[r²SCAN+rVV10] MeOH adsorbed on bare C54-TiSi2(001), 0.64 intact molecules per nm² (remark: the thin slab distorts; the surface is metastable, as it has a lower form): energy cost of deforming the surface to its adsorbed geometry = 0.05 eV, molecular deformation energy on adsorption = 0.02 eV, adsorbate-surface interaction energy relative to the deformed fragments = -1.25 eV, dispersion component of the adsorption energy from the nonlocal correlation functional = -0.19 eV, change in zero-point vibrational energy on adsorption = 0.05 eV, harmonic wavenumber of the highest-frequency adsorbate mode = 3675 cm-1
[ωB97M-V//r²SCAN+rVV10] amorphous HfO2 with 6.7 F per nm², reaction Hf* + 4 F* + 3 SiBr4(g) → Hf vacancy + HfFBr3(g) + 3 SiFBr3(g) at a top Hf atom (originally bonded to 5 F and 1 O), 1.19 nm² cell (remark: r2SCAN+rVV10 missed its lab check on which materials etch; one patch of a glass that a learned potential made; the surface is metastable, as it has a lower form): overall reaction energy per removed atom = 3.45 eV